[r2SCAN meta-GGA] Ba2FeZnN (P4/mmm) (remark: not the ground state; doubtful): bulk modulus = 58 GPa